## Ge2ON2 [Cmc21, No. 36], holes
HSE06 + spin-orbit coupling results
peak relaxation-time-normalized power factor at 300 K: 12 ×10¹⁰ W/(m K² s)
peak relaxation-time-normalized power factor at 600 K: 26 ×10¹⁰ W/(m K² s)
peak relaxation-time-normalized power factor at 900 K: 35 ×10¹⁰ W/(m K² s)

## WHfMgO6 [P42nm, No. 102]
DFT (r2SCAN) results
static relative permittivity: 28.1

## Cu3PSe3S [Cm, No. 8], 300 K
DFT (r2SCAN) results
κL: 2.9 W/m-K
kL (no isotope scattering): 2.9 W/m-K
κ_lat (grain size 100 nm): 1.4 W/m-K
lattice thermal diffusivity αL: 1.5 mm²/s
volumetric specific heat at constant volume: 1.96 MJ/(m³ K)
heat-capacity-weighted mean anharmonic linewidth relative to frequency (%): 4.0

## Pr4O4Se3 [Amm2, No. 38]
DFT (r2SCAN) results
remark: signs depend on the cell's orientation
SHG coefficient d31: -40.9 pm/V
SHG coefficient d33: -2.38 pm/V
SHG coefficient d32: -0.02 pm/V

## TaNb2O6 [P42/mnm]
DFT (r2SCAN) results
remark: has imaginary modes; without LO-TO splitting
highest phonon wavenumber at q = 0 (without LO–TO splitting): 841 cm⁻¹

## TeSe [P1, No. 1]
HSE06 + spin-orbit coupling results
intrinsic thermopower at 600 K with a scattering rate proportional to the density of states: -547 μV K⁻¹
intrinsic thermopower at 900 K with a scattering rate proportional to the density of states: -307 μV K⁻¹

## GaBa3S4Br [Pnma, No. 62]
r²SCAN+rVV10 results
root-mean-square displacement of barium atoms along a at 298 K: 0.115 angstrom
r.m.s. amplitude of vibration of barium parallel to the b axis at 298 K: 0.102 angstrom
rms thermal displacement of Ba atoms parallel to c at 298 K: 0.118 angstrom
root-mean-square displacement of gallium atoms along a at 298 K: 0.100 angstrom
r.m.s. amplitude of vibration of gallium parallel to the b axis at 298 K: 0.089 angstrom
rms thermal displacement of Ga atoms parallel to c at 298 K: 0.094 angstrom

## PdBiSbO6 [P312, No. 149]
r²SCAN + spin-orbit coupling results
remark: The undoped crystal's own electrons and holes change the coefficient by 10 μV/K or more up to 10¹⁹ per cm³ at 900 K, and the second set's often at heavier doping and lower temperature too. Those values hang on the gap, and on giving electrons and holes the same relaxation time. r2SCAN usually makes a gap too narrow. HSE06 gives these bands a gap of 1.62 eV
intrinsic σ/τ at 600 K: 0.00083 ×10¹⁸ per Ω m s
intrinsic σ/τ at 900 K: 0.030 ×10¹⁸ per Ω m s

## SmPS4 [I41/acd], at 600 K
DFT (r2SCAN) results
κ_lat (a axis): 1.0 W/m-K
phonon thermal conductivity along b: 1.0 W/m-K
c-axis phonon thermal conductivity kph: 1.1 W/m-K

## Sc2(SeO3)2(SeO4) [P21/c], holes
hybrid DFT (HSE06) results
remark: The holes are so heavy that they may hop rather than move in bands, which the calculation assumes
Seebeck coefficient at 600 K and a carrier concentration of 1e+18 cm⁻³: 746 μV K⁻¹
Seebeck coefficient at 600 K and a carrier concentration of 1e+19 cm⁻³: 547 μV K⁻¹
Seebeck coefficient at 600 K and a carrier concentration of 1e+20 cm⁻³: 348 μV K⁻¹
Seebeck coefficient at 600 K and a carrier concentration of 1e+21 cm⁻³: 148 μV K⁻¹

## C6H3KN2O4 [Cc]
r²SCAN and r²SCAN+rVV10 results
static relative permittivity: 21.8

## HgCdSe2 [Cm]
r²SCAN + spin-orbit coupling results
remark: The undoped crystal's own electrons and holes change the coefficient by 10 μV/K or more up to 10¹⁹ per cm³ at 300 K, up to 10¹⁹ at 600 K and up to 10²⁰ at 900 K, and the second set's often at heavier doping and lower temperature too. Those values, of which some even have their sign reversed, hang on the gap, and on giving electrons and holes the same relaxation time. r2SCAN usually makes a gap too narrow. HSE06 gives these bands a gap of 0.54 eV
intrinsic thermopower at 300 K with a scattering rate proportional to the density of states: -90 μV K⁻¹
intrinsic thermopower at 600 K with a scattering rate proportional to the density of states: -47 μV K⁻¹
intrinsic thermopower at 900 K with a scattering rate proportional to the density of states: -38 μV K⁻¹